optB86b-vdW on r2SCAN geometries gives Nb on Rh's site in RhAl [Pm-3m] a Nb magnetic moment of 0 Bohr magnetons.